## activated complex for fluorine diffusion into the (100) face of rhodium, F overlayer of 10.4 nm⁻² (6/cell), least-bound adatom between its lowest-energy sites at depth ≤ 2.15 Å and at 2.15–4.3 Å, the rest remaining on the surface
rev-vdW-DF2 results
remark: rough, as the saddle is mainly a motion of other atoms; the saddle leads to a state with a displaced host atom; the saddle leads to a state with another adatom moved
lower frequency of the two F modes orthogonal to the reaction coordinate in a rigid host: 402 cm-1
vibrational wavenumber of F in the frozen host (upper of two modes normal to the path): 429 cm-1

## one fluorine atom introduced into the amorphous Ta50N32O18 structure, in one cell, at the most stable site, with nearby atoms Ta 2.09, Ta 2.12, Ta 2.23, O 2.40 Å away
r²SCAN results
remark: a learned potential made the glass
fluorine vibrational wavenumber in the fixed host (lowest of three modes): 259 cm-1
F local vibrational mode (LVM) frequency (middle of three, fixed host): 379 cm-1
wavenumber of the highest of three localised fluorine modes in a rigid host: 533 cm-1